Q: What does HSE06 give for palladium(II) chloride (Pnnm)?
A: The magnetic moment is 0.00 μB per atom.